Calculated properties

| Crystal | Space group | Functional | Hole mass (at 24° from [101]) [m_e] | Hole mass (along b) [m_e] | Hole mass (at 14° from [10−1]) [m_e] |
|---|---|---|---|---|---|
| CuSb2F8 | C2/m | r²SCAN+rVV10 | 3.2 | 5.5 | 41 |